| compound | system | theory | remark | shortest bond from adsorbate C to surface Rh [Å] | largest change in Co-C bond length on adsorption [Å] | largest change in C-C bond length on adsorption [Å] |
|---|---|---|---|---|---|---|
| CoCp2 adsorbed on bare Rh(111) | coverage 1.01 per nm², intact | r2SCAN+rVV10 | the clean slab may have lower forms | 2.19 | 0.094 | 0.058 |